## a-InGaZnO4 (cooling rate 3 K/ps), O atom (bonded to 1 In, 1 Ga and 1 Zn; 3.31 Å from the defect) at interstitial H (charge -1; as H on metal; nearest metals Zn at 1.6 Å, Zn at 1.8 Å, Ga at 3.0 Å, Zn at 3.4 Å and Zn at 3.4 Å)
DFT (r2SCAN) results
remark: not checked against measurements; a learned potential made the glass; usually not the lowest form at this charge; includes a lasting rearrangement of the glass; without the cell's charged background, about 0.2 eV higher per unit of positive charge; with the core hole its sign may differ
initial-state O 1s core-level binding energy shift relative to the O average in the defect-free film: -0.04 eV
initial-state O 1s core-level binding energy shift relative to the same atom in the defect-free structure: 0.01 eV